First-principles data

NiV₅S₈ (space group F4̄3m, #216) by HSE06 hybrid DFT → calculated E_gap 0.93 eV
K₂Ca₃Br₈ (space group C2/m, #12) by HSE06 hybrid DFT → calculated E_gap 5.85 eV
Y2CrO5 (space group Pnma) by HSE06 hybrid DFT → calculated E_gap 2.94 eV
BaSn₂F₆ (space group C2/c, #15) by HSE06 hybrid DFT → calculated E_gap 4.91 eV
Eu₂MgTaO₆ (space group P2₁/c, #14) by HSE06 hybrid DFT → calculated E_gap 0.00 eV
Na₂Nb₂(P₂O₇)₃ (space group P6₃/m, #176) by HSE06 hybrid DFT → calculated E_gap 4.34 eV
V₂RhPt (space group Cmmm, #65) by r2SCAN meta-GGA → calculated E_gap 0.00 eV
HgNO₂ (space group P2₁/c, #14) by HSE06 hybrid DFT → calculated E_gap 3.20 eV
HgIn4Te2Se (space group P2/m) by HSE06 hybrid DFT → calculated E_gap 0.00 eV
CrNb₃(PO₄)₆ (space group R3, #146) by r2SCAN+U → calculated E_gap 2.69 eV
TlAgIn₂Cl₈ (space group R3̄, #148) by HSE06 hybrid DFT → calculated E_gap 4.03 eV
Sr₂BiNiO₆ (space group P2₁/c, #14) by HSE06 hybrid DFT → calculated E_gap 0.68 eV